Q: What does DD-PBE0 give for HgRb2Te (space group Fm-3m, no. 225) (in the K2HgTe lattice)?
A: The computed smallest direct gap is 2.786 eV.

Task: estimate the HSE06 result for AlIn2BAs4 (space group Amm2, no. 38).
Answer: computed smallest direct gap 0.234 eV